Simulation summary

amorphous In-Ga-Zn-O (In:Ga:Zn = 2:1:3), In atom (bonded to 6 O; 3.24 Å from the defect) at interstitial H (charge +1; as a hydroxyl; nearest metals Zn at 2.5 Å, Zn at 2.5 Å, Zn at 2.6 Å, In at 2.7 Å and In at 3.2 Å); HSE06 on r2SCAN geometries (remark: such values missed their lab check, which had only other elements; a learned potential made the glass; includes a lasting rearrangement of the glass); quadrupole coupling C_Q of ¹¹⁵In: 205 MHz
amorphous In-Ga-Zn-O (In:Ga:Zn = 3:2:1), In atom (bonded to 5 O; 3.74 Å from the defect) at an O vacancy holding one H (charge +1; as H on metal; the missing O was bonded to 3 In and 1 Ga; nearest metals In at 2.1 Å, In at 2.3 Å, In at 2.3 Å, Ga at 2.4 Å and Ga at 3.7 Å); HSE06 on r2SCAN geometries (remark: such values missed their lab check, which had only other elements; a learned potential made the glass); quadrupole coupling C_Q of ¹¹⁵In: 234 MHz